Computed values

compound; symmetry; case; functional; remark; ΔEf [eV]
As1 S2 Sc4 Si1; P2/m, #10; neutral As vacancy (V_As), pure-element reservoirs, 32-atom supercell; LDA; doubtful: it includes the strain energy of another functional's geometry; 3.6
Ca-Pd-In compound CaPd6In6; C2/m, #12; neutral Pd-on-In antisite defect (Pd_In) (14-fold site), pure-element reservoirs, 26-atom supercell; vdW-DF3-opt2; doubtful: it includes the strain energy of another functional's geometry; 0.5